Simulation summary

Q: What does r2SCAN+rVV10 give for the (110) surface of Cu3AsS4 (space group I-42m)?
A: The surface energy γ is 0.54 J m-2.

Task: estimate the DFT-r2SCAN result for the (-111) surface of FeGe16Si6O44(PO4) (space group P1) (remark: may be polar).
Answer: surface energy γ 1.20 J m-2

Q: What does DFT-r2SCAN give for the (110) face of La₃YO₆ (space group Ia3̄, No. 206)?
A: The surface energy γ is 0.96 J m-2.

Task: estimate the DFT-r2SCAN result for the (101) face of Ni₄GeAs (space group P2₁/m, No. 11) (NSP calculation).
Answer: surface energy γ 1.13 J m-2

Q: What does DFT-r2SCAN give for the (001) surface of VRu3 (space group P21/m)?
A: The surface energy γ is 2.14 J m-2.

Q: What does r2SCAN+rVV10 give for the (013) face of CuAsS₂ (space group Pnma, No. 62)?
A: The surface energy γ is 0.39 J m-2.

Q: What does DFT-r2SCAN give for the (001) face of Sr₂CoGeO₆ (space group P4/mmm, No. 123)?
A: The surface energy γ is 0.92 J m-2.

Task: estimate the DFT-r2SCAN result for the (110) face of ErPt₂ (space group Fd3̄m, No. 227) (alternative termination).
Answer: surface energy γ 1.59 J m-2